DFT results

Formula & Theory & Remark & Result \\
\hline
amorphous Hf73Y16La11 oxide & r²SCAN+rVV10 & a learned potential made the glass & ρ 8.334 g/cm^3; modulus of elasticity 124 GPa; average cation CN 6.39; average nearest-neighbor bond length 2.184 Å; energy of formation -3.77 eV/atom \\
non-crystalline SiZrON (29.7 at.% Si, 9.9 at.% Zr, 23 at.% O and 37.5 at.% N) & r²SCAN+rVV10 & a learned potential made the glass & ρ 3.619 g/cm^3; modulus of elasticity 169 GPa; average cation CN 4.45; average nearest-neighbor bond length 1.851 Å; energy of formation -1.89 eV/atom \\
non-crystalline Ge–Se–S (31 at.% Ge, 15 at.% Se and 54 at.% S) & DFT (r2SCAN) & a learned potential made the glass & zero-frequency dielectric constant 6.55 \\
amorphous Al38Ba24Si21La17 oxynitride with 38% N & r²SCAN with HSE06's shift & a learned potential made the glass & calculated optical band gap (Tauc) 3.89 eV; refractive index (633 nm) 1.944 \\
amorphous Ge35Se45S20 & DFT (r2SCAN) & a learned potential made the glass & zero-frequency dielectric constant 8.12 \\
non-crystalline Ge–As–Sb–Te–Se (6 at.% Ge, 37 at.% As, 17 at.% Sb, 18 at.% Te and 22 at.% Se) & r²SCAN+D3 & a learned potential made the glass & ΔEf 0.0135 eV/atom \\
non-crystalline Si–As–Se (11.5 at.% Si, 17 at.% As and 71.5 at.% Se) & r²SCAN+D3 & a learned potential made the glass & ΔEf -0.135 eV/atom \\
non-crystalline IGTO (Sn:Ga:In = 46:34:20) & r²SCAN+rVV10 & a learned potential made the glass & ρ 6.304 g/cm^3; modulus of elasticity 118 GPa; average cation CN 5.42; average nearest-neighbor bond length 2.037 Å; energy of formation -1.83 eV/atom \\
non-crystalline calcium aluminum silicon oxide (Al/(Ca+Al+Si) = 0.37, Si/(Ca+Al+Si) = 0.23) & r²SCAN with HSE06's shift & a learned potential made the glass & calculated optical band gap (Tauc) 5.89 eV; refractive index (633 nm) 1.671 \\
non-crystalline silicon boron zinc oxide (B/(Si+B+Zn) = 0.36, Zn/(Si+B+Zn) = 0.1) & r²SCAN+rVV10 & a learned potential made the glass & ρ 2.351 g/cm^3; modulus of elasticity 51.6 GPa; average cation CN 3.66; average nearest-neighbor bond length 1.584 Å; energy of formation -2.71 eV/atom \\
non-crystalline silicon aluminum barium oxide (Al/(Si+Al+Ba) = 0.26, Ba/(Si+Al+Ba) = 0.25) & DFT (r2SCAN) & a learned potential made the glass & zero-frequency dielectric constant 8.01 \\
amorphous Co65Nb20Hf10Si5 & DFT (r2SCAN) & a learned potential made the glass & ρ 9.595 g/cm^3; average coordination number 12.4; average nearest-neighbor bond length 2.658 Å; energy of formation -0.0484 eV/atom \\
non-crystalline Ge–As–Se (13 at.% Ge, 42 at.% As and 45 at.% Se) & DFT (r2SCAN) & a learned potential made the glass & zero-frequency dielectric constant 11.0 \\
non-crystalline aluminum silicon tantalum oxide (Si/(Al+Si+Ta) = 0.3, Ta/(Al+Si+Ta) = 0.2) & DFT (r2SCAN) & a learned potential made the glass & ΔEf -3.001 eV/atom \\
non-crystalline silicon sodium zirconium oxide (Na/(Si+Na+Zr) = 0.19, Zr/(Si+Na+Zr) = 0.07) & r²SCAN with HSE06's shift & a learned potential made the glass & calculated optical band gap (Tauc) 6.40 eV; refractive index (633 nm) 1.516 \\
non-crystalline hafnium silicon aluminum oxide (Si/(Hf+Si+Al) = 0.34, Al/(Hf+Si+Al) = 0.11) & r²SCAN+rVV10 & a learned potential made the glass & ρ 6.249 g/cm^3; modulus of elasticity 111 GPa; average cation CN 5.24; average nearest-neighbor bond length 1.950 Å; energy of formation -3.37 eV/atom \\
non-crystalline Si–Te–Se (40 at.% Si, 8 at.% Te and 52 at.% Se) & r²SCAN with HSE06's shift & a learned potential made the glass; this method failed a lab check: Tauc gap, between like materials & calculated optical band gap (Tauc) 2.24 eV \\
amorphous In61Sn39 oxide & DFT (r2SCAN) & a learned potential made the glass & zero-frequency dielectric constant 15.8 \\
amorphous Si92O8 at 2.285 g/cm³ & r²SCAN+rVV10 & a learned potential made the glass & modulus of elasticity 114 GPa; average nearest-neighbor bond length 2.304 Å; energy of formation -0.0643 eV/atom; pressure (p) -0.54 GPa \\
non-crystalline Hf0.4La0.36Zr0.24O0.73N0.73 & r²SCAN+rVV10 & a learned potential made the glass & ρ 7.426 g/cm^3; modulus of elasticity 118 GPa; average cation CN 5.88; average nearest-neighbor bond length 2.293 Å; energy of formation -2.65 eV/atom \\
non-crystalline SiYON (35.8 at.% Si, 4.4 at.% Y, 22.7 at.% O and 37 at.% N) & DFT (r2SCAN) & a learned potential made the glass & zero-frequency dielectric constant 8.35 \\
non-crystalline lanthanum silicon oxide (Si/(La+Si) = 0.13) & r²SCAN with HSE06's shift & a learned potential made the glass & calculated optical band gap (Tauc) 5.18 eV; refractive index (633 nm) 2.034 \\
amorphous La51Zr42Ge7 oxide & DFT (r2SCAN) & a learned potential made the glass & zero-frequency dielectric constant 22.3 \\
amorphous Si90B10 oxynitride with 5% N & r²SCAN+rVV10 & a learned potential made the glass & ρ 2.294 g/cm^3; modulus of elasticity 77.7 GPa; average cation CN 3.89; average nearest-neighbor bond length 1.610 Å; energy of formation -2.81 eV/atom \\
non-crystalline Ge–As–Se (32 at.% Ge, 20 at.% As and 48 at.% Se) & r²SCAN+D3 & a learned potential made the glass & calculated band gap (tail states excluded) 1.41 eV \\
amorphous Zr39Hf37Al24 oxide & r²SCAN with HSE06's shift & a learned potential made the glass & calculated optical band gap (Tauc) 5.34 eV; refractive index (633 nm) 2.055 \\
amorphous Ge42As13Se45 & DFT (r2SCAN) & a learned potential made the glass & zero-frequency dielectric constant 18.1 \\
amorphous Si52Y33Al9La6 oxide & r²SCAN+rVV10 & a learned potential made the glass & ρ 3.670 g/cm^3; modulus of elasticity 85.1 GPa; average cation CN 5.07; average nearest-neighbor bond length 2.013 Å; energy of formation -3.34 eV/atom \\
non-crystalline aluminum silicon oxide (Si/(Al+Si) = 0.26) & a learned potential & - & ρ 2.739 g/cm^3; atom density 81.32 atoms/nm³; average cation coordination 4.32 \\
non-crystalline Ge–Si–S (17 at.% Ge, 33 at.% Si and 50 at.% S) & DFT (r2SCAN) & a learned potential made the glass & zero-frequency dielectric constant 8.13 \\
non-crystalline Si0.878N0.122:H (10 at.% H, 2.235 g/cc) & r²SCAN with HSE06's shift & a learned potential made the glass; this method failed a lab check: refractive index & refractive index (633 nm) 3.757 \\
non-crystalline AlHfON (26.3 at.% Al, 15.4 at.% Hf, 34.4 at.% O and 23.9 at.% N) & r²SCAN with HSE06's shift & a learned potential made the glass & calculated optical band gap (Tauc) 3.94 eV; refractive index (633 nm) 2.079 \\